Computed values

The removal of one surface atom as GeCl4(g) on Ge(111) terminated with 1 ML Cl (one per top Ge atom) and carrying an extra 9.6 Cl/nm² (1.25 nm² cell) was studied in RPBE//r²SCAN+rVV10 (remark: not checked against measurements; a rebuilt layer, which a real surface needn't reach; an upper bound), where its removal energy of the most easily removed site found, with surface species providing any ligands equals 0.23 eV.
Al(N(CH3)2)2(dmap) adsorbed on Al-terminated Ni2Al3(10-11) (dmap: 1-dimethylamino-2-propoxide) was studied in RPBE//rev-vdW-DF2 (remark: the same calculation in rev-vdW-DF2 missed its lab check on binding energies), where its ΔG of adsorption at 200 °C and a pressure of 10 Pa, harmonic adsorbate model equals 0.57 eV, its ΔG of adsorption at 300 °C and a pressure of 10 Pa, harmonic adsorbate model equals 0.91 eV and its ΔG of adsorption at 400 °C and a pressure of 10 Pa, harmonic adsorbate model equals 1.24 eV.
Substitutional S on the As site adjacent to substitutional Sn on the Ga site in GaAs (charge 0, atom: S with 3 Ga at 2.36 to 2.37 Å, part of the defect) was studied in HSE06 ΔSCF on r²SCAN geometries (remark: such values missed their lab check, which had only other elements; one k-point can split like atoms by about 0.3 eV), where its S 2p BE shift referenced to the sulfur-on-arsenic defect with charge +1 equals -1.24 eV.
Zn on C's site in ZrC in Fm-3m (rich limits set by the pure elements or spontaneous vacancies, ignoring other compounds) was studied in PBEsol on r²SCAN geometries (remark: not checked against measurements), where its solution energy of Zn under Zr-rich conditions, relative to bulk Zn equals 2.00 eV and its solution energy of Zn under C-rich conditions, relative to bulk Zn equals 2.96 eV.
A C atom (bonded to 3 H and C) of intact adsorbed Pt(MeCp)Me3 on bare Si(100), with buckled dimers (p(2×2)) (coverage 0.85 per nm²) was studied in r²SCAN ΔSCF on r²SCAN+rVV10 geometries (remark: not checked against measurements; partly dissociated, with a bond stretched by over 18%; at best metastable, as a reacted form is lower), where its initial-state part of the C 1s shift (relative to C bonded to 3 H and C in gaseous Pt(MeCp)Me3) equals 0.50 eV.
Within r²SCAN ΔSCF on r²SCAN+rVV10 geometries, a Cl atom (bonded to Si and Ni of the surface) of reacted NbCl5 (split into Cl3Nb (on Ni and Si), Cl (on Si) and Cl (on Ni and Si)) on bare (010) surface of NiSi (space group Pnma, b < a and b < c) (coverage 0.89 per nm²) (remark: not checked against measurements; the thin slab distorts; the surface is metastable, as it has a lower form; other products may be lower) is found to have a ΔE_B(Cl 2p3/2) + Φ(adsorbate-free surface), relative to the average over 5 Cl bonded to Nb in gaseous NbCl5 of -2.87 eV, an initial-state part of the Cl 2p3/2 shift (relative to Cl bonded to Nb in gaseous NbCl5, a mean over 5 such atoms, after adding the adsorbate-free surface's work function) of -0.66 eV and a final-state (screening) part of the Cl 2p3/2 shift (relative to Cl bonded to Nb in gaseous NbCl5, a mean over 5 such atoms, after adding the adsorbate-free surface's work function) of -2.21 eV.
Within DFT (LDA), parallel-aligned 2L GaSe under interlayer sliding from AbbA-BccB to AbbA-CaaC stacking (under a vertical pressure of 4 GPa, sites lettered from the bottom, anions in capitals) (remark: not checked against measurements) is found to have an E_DW (shear wall, FK model) of 1.297 eV/nm, a tensile domain wall energy γ_DW from the Frenkel-Kontorova model of 2.098 eV/nm and a FK-model width of a tensile domain boundary of 3.63 nm.
A Ga atom (bonded to 4 O; 3.15 Å from the defect) at an O vacancy holding two H (charge +2; as one H on metal and a hydroxyl; the missing O was bonded to 3 Ga; nearest metals Ga at 1.8 Å, Ga at 2.1 Å, Ga at 2.1 Å, Ga at 3.1 Å and Ga at 3.6 Å) in amorphous In-Ga-O with In:Ga = 1:5 was studied in HSE06 on r²SCAN geometries (remark: such values missed their lab check; a learned potential made the glass), where its ⁷¹Ga QCC (C_Q) equals -18.5 MHz.
Within r²SCAN on r²SCAN+rVV10 geometries, a C atom (bonded to 2 H, and to 2 Si and Ti of the surface) of intact adsorbed CH2 on clean C54-TiSi2(001) slab (coverage 0.64 per nm²) (remark: the thin slab distorts; the surface is metastable, as it has a lower form) is found to have a ground-state QTAIM charge of C of -1.36 e, a Bader charge on C in the core-hole state, including the charge of the hole of -1.68 e and a ΔN_Bader of the adsorbate (core-hole state minus ground state, overestimates charge transfer) of 0.56.
Within HSE06 on r²SCAN+rVV10 geometries, a free-standing (001) film of 6 cation layers cut from monoclinic (P21/c) Hf0.5Zr0.5O2 (Hf and Zr in alternate planes, with 4 H2O taken up on each face per 27 Å² cell) (remark: this method missed its lab check; some molecules are loosely bound and turn easily; sensitive to the arrangement of H; the k-mesh can miss a band edge) is found to have an E_vac − E_VBM(bulk) on the side with the lower vacuum level of 7.42 eV.
Within HSE06-D3(BJ)//r²SCAN+rVV10, the reaction O-H* + WF6 → O-WF5* + HF (first ligand exchange) on hydroxylated m-HfO2(-111) slab carrying 2.3 terminal OH, 2.3 bridging OH and 2.3 H2O per square nanometre (1.31 nm² cell) (remark: not checked against measurements; includes a rearrangement of the surface) is found to have a reactant E_ad (negative for exothermic adsorption) of -2.61 eV.
Substitutional Os on the Ge site in argutite (GeO2) (in its lowest form at each charge) was studied in DFT-r2SCAN (remark: not checked against measurements), where its lowest diagonal component of the elastic dipole tensor in its principal axes, for charge state +2 and a Fermi level at the valence band edge (positive if it swells the crystal) equals 5.6 eV, its elastic dipole tensor, middle principal component, q = +2, E_F at VBM, positive if the defect expands the lattice equals 6.8 eV and its highest elastic dipole principal value for the defect with charge +2, Fermi level at the top of the valence band (expansion positive) equals 16.0 eV.
The reaction Se-Se + H2O → Se-OH + H-Se of one molecule with one Se-Se bond in amorphous-phase As2Se3 (at one 2.36 Å bond picked for a low transition state, with the attacked Se bonded to 1 Se and 1 As, and the leaving Se to 1 Se and 1 As at an angle of 99° to the bond) was studied in r²SCAN on r²SCAN+rVV10 geometries (remark: the same calculation in r2SCAN+rVV10 missed its lab check on reaction energies; a learned potential made the glass), where its overall reaction energy from the free gas molecule and guest-free glass to the product (negative if downhill) equals 1.23 eV.
Within r²SCAN molecular dynamics, the recoil ejection of GaCl from the surface of GaN(0001) with 75% of a monolayer of Cl, counted per top Ga atom (kick along the outward normal to the group GaCl as a whole with ligands that it shared with its neighbours, which has 3 Ga-N, 1 Ga-Cl and 1 Cl-Ga bonds to the surface and whose Ga lies 2.12 Å below the highest atom, 1.05 nm² cell at 0 K, one trajectory after a recoil of 8.724 eV, the departing fragment being the kicked atoms with any ligands that hung on them, less any that have broken away) (remark: may be off, as the trajectory didn't conserve energy well) is found to have a normal kinetic energy of the departing fragment at 201.44 fs of 0.21 eV, a normal kinetic energy of the departing fragment at 274.42 fs of 0.07 eV, a normal kinetic energy of the departing fragment at 395.12 fs of 0.26 eV and a normal kinetic energy of the departing fragment at 456.87 fs of 0.60 eV.
the third intermediate along the aqueous HF2⁻ etching pathway of SiO2, modeled as Si-O bond cleavage in the SiF3-OSi(OH)3 cluster (6 further explicit waters, etchant at 1 mol/L, associative path; at this point: adduct) was studied in ωB97M-V/SMD//B3LYP-D4, where its Wiberg bond index (WBI) for the Si-O bond to the departing group equals 0.38, its IAO charge on the central Si atom equals 2.00 e and its leaving O atom charge (IAO) equals -0.85 e.
The band of the antisymmetric C-H stretch of CH3 bonded to N (the higher in wavenumber of 2 such; 2 modes per cell) at the reacting site before the step O-H* + (O)2Hf(C5H5)(NMe2)* → (O)3Hf(C5H5)* + HNMe2 (earlier: HfCp(NMe2)3 binds at O-H and loses NMe2 as HNMe2, then the grafted group loses NMe2 as HNMe2 to another O-H) on amorphous SiO2 with 4.1 OH/nm² (1.5 nm² cell) was studied in r²SCAN+rVV10 (remark: such values missed their lab check in r2SCAN+rVV10; one small patch, and a learned potential made the glass), where its ν̃_harm of the band's lowest-wavenumber component equals 3054 cm⁻¹ and its highest harmonic frequency in the band equals 3083 cm⁻¹.